Within PBE+D3(BJ), monoclinic Tl<sub>3</sub>Cu<sub>5</sub>O<sub>4</sub> (Cm, #8) (remark: doubtful: it includes the strain energy of another functional's geometry) is found to have a formation energy of -0.37 eV/atom. trigonal ordered In<sub>0.5</sub>Sc<sub>0.5</sub>N (P3m1, #156) was studied in PBEsol, where its electron effective mass equals 0.55 m_e.